{"compound": "MgCd3Ge2O8", "space_group": "R-3m", "method": "GGA-PBEsol", "E_form [eV per atom]": -1.58}
{"compound": "Na2K4PAs", "space_group": "P-6m2", "method": "PET-OMat-S (machine-learned potential)", "E_form [eV per atom]": -0.33}
{"compound": "CuAg2PS4", "space_group": "I-4", "method": "r²SCAN", "E_form [eV per atom]": -0.31}
{"compound": "HfNb2VC4 (hafnium niobium vanadium carbide)", "space_group": "P4/mmm", "method": "HSE", "remark": "doubtful: it includes the strain energy of another functional's geometry", "E_form [eV per atom]": -0.65}
{"compound": "MgCdHg2Te4 (magnesium cadmium mercury telluride)", "space_group": "P-42m", "method": "PET-OMAD-S+D3(BJ) (machine-learned potential)", "E_form [eV per atom]": -0.27}
{"compound": "NaAgTe (sodium silver telluride)", "space_group": "P6_3/mmc", "method": "WC", "E_form [eV per atom]": -0.50}
{"compound": "Nb-Mo-W compound Nb8MoW", "space_group": "P-1", "method": "HSE", "E_form [eV per atom]": -0.04}
{"compound": "In7NP6", "space_group": "R3m", "method": "DFT-LDA", "remark": "doubtful: it includes the strain energy of another functional's geometry", "E_form [eV per atom]": -0.13}
{"compound": "MgZnI3Br", "space_group": "P1", "method": "HSE06+D3(BJ)", "E_form [eV per atom]": -1.25}
{"compound": "LaAgN (lanthanum silver nitride)", "space_group": "P4/nmm", "method": "HSE", "E_form [eV per atom]": -0.83}
{"compound": "InGeAsS", "space_group": "P3m1", "method": "mBEEF", "remark": "doubtful: it includes the strain energy of another functional's geometry", "E_form [eV per atom]": -0.32}
{"compound": "KNa3C4N4", "space_group": "Fmm2", "method": "MS2", "remark": "doubtful: it includes the strain energy of another functional's geometry", "E_form [eV per atom]": -0.23}